{"formula": "SiO2", "sg": "C2/m, No. 12", "xc": "r2SCAN", "mean electron effective mass [electron masses]": 0.66, "experiment": "SiO2 (amorphous): electron mass 0.5 m_e (film, tunnelling effective mass, thermally grown thin oxide, Fowler-Nordheim tunnelling)"}
{"formula": "AgPbBiF6", "sg": "P-31c, No. 163", "xc": "r2SCAN", "electron mass (in the ab plane) [m_e]": 1.1, "electron mass (along c) [m_e]": 1.1}